Computed values

GGA-PBEsol predicts that Sc$_2$Ni$_6$B (Fm$\bar{3}$m) (+1.6% axial strain in the [110] direction) has a density of states within about 0.2 eV of the Fermi energy of 0.637 states/eV per atom, an energy difference ΔE with respect to the unstrained lattice of -0.673 meV/atom and an axial stress under uniaxial loading (tensile positive) of 0.068 GPa.

TM predicts that Na$_3$N (trisodium nitride) (Pm$\bar{3}$m) has a density of states within about 0.2 eV of the Fermi energy of 0.724 states/eV per atom and a Fermi velocity averaged over the Fermi surface of 1.261 10⁵ m/s.

HSE06 gives SrMgAg$_2$In$_2$ (P$\bar{3}$m1) a density of states within about 0.2 eV of the Fermi energy of 0.371 states/eV per atom.

LDA gives Ca$_2$CuAgCoO$_2$S$_2$ (I$\bar{4}$m2) a density of states within about 0.2 eV of the Fermi energy of 0.473 states/eV per atom, a spin polarization near E$_F$ of -73.70 % and a largest atomic spin magnetic moment of 1.512 μB.

TPSS gives Ge$_6$SiC (P3m1) (-2.4% (0001) biaxial strain) a density of states within about 0.2 eV of the Fermi energy of 0.088 states/eV per atom.

r²SCAN predicts that Cr$_6$GaGe (Pm$\bar{3}$) (-1.2% (001) biaxial strain) has a density of states within about 0.2 eV of the Fermi energy of 0.725 states/eV per atom, an energy difference ΔE with respect to the unstrained lattice of 5.527 meV/atom and an average in-plane stress (tensile positive) of -6.455 GPa.

r²SCAN gives Zr$_2$Mo$_2$CrC$_5$ (R3m) (-1% axial strain in the [0001] direction) (remark: doubtful: the average over energy may be far from the value at the Fermi level itself, and can even change the other way) a density of states within about 0.2 eV of the Fermi energy of 0.239 states/eV per atom.

r²SCAN+rVV10 predicts that Sc$_6$Sn$_2$N (P$\bar{3}$m1) has a density of states within about 0.2 eV of the Fermi energy of 1.207 states/eV per atom.

OFR2 predicts that V4Re3 (I4/mmm) has a density of states within about 0.2 eV of the Fermi energy of 0.536 states/eV per atom.

r²SCAN predicts that La$_2$Pt$_4$InPb$_3$ (P$\bar{4}$m2) has a density of states within about 0.2 eV of the Fermi energy of 0.525 states/eV per atom.

HISS predicts that YCoGa$_5$ (P4/mmm) (at the lattice parameters of UCoGa$_5$) has a density of states within about 0.2 eV of the Fermi energy of 0.224 states/eV per atom.

r²SCAN gives Ni$_2$Al (I4/mmm) a density of states within about 0.2 eV of the Fermi energy of 0.619 states/eV per atom and a Fermi velocity averaged over the Fermi surface of 4.009 10⁵ m/s.

GGA-PBEsol predicts that CoPtTi2Si4 (Pm) has a density of states within about 0.2 eV of the Fermi energy of 0.551 states/eV per atom.

GGA-PBEsol predicts that SnZn4Te5 (R-3m) has a density of states within about 0.2 eV of the Fermi energy of 0.209 states/eV per atom.

r²SCAN+rVV10 gives Ru$_2$NiCu$_2$Al$_5$ (Cm) a density of states within about 0.2 eV of the Fermi energy of 0.401 states/eV per atom.

rMS-RPBEl predicts that Ba4AsTe3 (Pm-3m) has a density of states within about 0.2 eV of the Fermi energy of 0.696 states/eV per atom.

v2-sregTM predicts that AlBN2 (P21/m) has a density of states within about 0.2 eV of the Fermi energy of 0.172 states/eV per atom.

LDA gives Sr$_2$Pd$_4$As$_3$ (I$\bar{4}$m2) (P = 6 GPa) a density of states within about 0.2 eV of the Fermi energy of 0.474 states/eV per atom.

SCAN predicts that TaNb2MoAs4 (Pmm2) (remark: doubtful: the average over energy may be far from the value at the Fermi level itself, and can even change the other way) has a density of states within about 0.2 eV of the Fermi energy of 0.350 states/eV per atom.

r²SCAN gives Lu (lutecium) (P6$_3$/mmc) (-1.5% axial strain in the [11$\bar{2}$0] direction) a density of states within about 0.2 eV of the Fermi energy of 1.650 states/eV per atom, a Fermi velocity averaged over the Fermi surface of 3.030 10⁵ m/s, an energy difference ΔE with respect to the unstrained lattice of 1.799 meV/atom and an axial stress under uniaxial loading (tensile positive) of -1.280 GPa.

vdW-DF2 predicts that NiMoH$_6$ (R$\bar{3}$m) has a density of states within about 0.2 eV of the Fermi energy of 0.471 states/eV per atom.

TASK gives SiBiTe$_3$ (P2$_1$/m) (remark: doubtful) a density of states within about 0.2 eV of the Fermi energy of 0.292 states/eV per atom.

MS-B86bl gives Lu4AsTe3 (Cmmm) (at 0.5 GPa) a density of states within about 0.2 eV of the Fermi energy of 0.381 states/eV per atom.

r²SCAN predicts that TiNiGe (P$\bar{6}$2m) (+1.6% (10$\bar{1}$0) biaxial strain) has a density of states within about 0.2 eV of the Fermi energy of 0.620 states/eV per atom, an energy difference ΔE with respect to the unstrained lattice of 5.696 meV/atom and an average in-plane stress (tensile positive) of 4.256 GPa.

TPSS predicts that ScTiN (P$\bar{6}$m2) (P = 10 GPa) (remark: doubtful: the average over energy may be far from the value at the Fermi level itself, and can even change the other way) has a density of states within about 0.2 eV of the Fermi energy of 0.421 states/eV per atom.

optB88-vdW predicts that Au$_2$CuSn$_4$ (R$\bar{3}$m) (at the lattice parameters of Au$_2$AgSn$_4$) has a density of states within about 0.2 eV of the Fermi energy of 0.429 states/eV per atom.

GGA-PBEsol predicts that CoPt$_2$Ni$_5$ (I4/mmm) has a density of states within about 0.2 eV of the Fermi energy of 1.381 states/eV per atom, a spin polarization near E$_F$ of -67.57 % and a largest atomic spin magnetic moment of 1.860 μB.

HSE06 gives Cu$_2$Al (I4/mmm) (at the lattice parameters of Ni$_2$Al) a density of states within about 0.2 eV of the Fermi energy of 0.179 states/eV per atom, a Fermi velocity averaged over the Fermi surface of 14.26 10⁵ m/s, a G$_{VRH}$ of 65.33 GPa, an E$_{Hill}$ of 177.3 GPa, a single-crystal elastic constant C11 of 293.7 GPa and a single-crystal elastic constant C12 of 166.1 GPa.

GGA-PBEsol predicts that FeMnPtPd2Ni3 (Pm) (at 4.5 GPa) has a density of states within about 0.2 eV of the Fermi energy of 0.948 states/eV per atom, a spin polarization near E$_F$ of -48.34 % and a largest atomic spin magnetic moment of 3.371 μB.

r²SCAN predicts that VCo$_4$Ga$_3$ (P4/mmm) has a density of states within about 0.2 eV of the Fermi energy of 0.586 states/eV per atom, a spin polarization near E$_F$ of 60.14 % and a largest atomic spin magnetic moment of 1.048 μB.

LDA gives HfFe$_4$Al (F$\bar{4}$3m) (all spins aligned parallel) a density of states within about 0.2 eV of the Fermi energy of 0.786 states/eV per atom, a spin polarization near E$_F$ of 1.43 % and a largest atomic spin magnetic moment of 1.486 μB.

GGA-PBEsol predicts that PdCu8 (I4/mmm) (remark: doubtful: the k-mesh, or the interpolation on it, may be too coarse) has a density of states within about 0.2 eV of the Fermi energy of 0.298 states/eV per atom.